Calculated properties

The (010) surface of Ba2CN2I2 in C2/m (11.9 Å film) was studied in vdW-DF2 (remark: doubtful: the cells may differ in a second way, such as a distortion that only some of them made, so their differences needn't come from the stated change), where its theoretical smallest direct gap equals 2.817 eV.
Within HISS, CdSnWO6 in P42nm is found to have a theoretical smallest direct gap of 4.471 eV.
Within DFT (LDA), a (101) film of CdO (about 10 Å thick, with Hg for the outermost Cd) is found to have a theoretical smallest direct gap of 0.979 eV.
The (11-20) face of trigonal Cd2ZnS2Te in P3m1 (film thickness 4.1 Å) was studied in DFT (LDA), where its theoretical smallest direct gap equals 2.431 eV.
The (001) surface of BiCoO3 in Pnma (10.6 Å film) was studied in DFT-HSE06, where its theoretical smallest direct gap equals 1.700 eV.
Within WC, the (010) face of monoclinic ZnBi2F8 in C2/m (film thickness 7.3 Å) is found to have a theoretical smallest direct gap of 4.482 eV.
Within MGGAC, the (110) surface of RbKAu2 in Amm2 (10.0 Å film) is found to have a theoretical smallest direct gap of 0.560 eV.
The (11-20) face of trigonal MgAcReO6 in P312 (film thickness 5.2 Å) was studied in HSEsol, where its theoretical smallest direct gap equals 2.807 eV.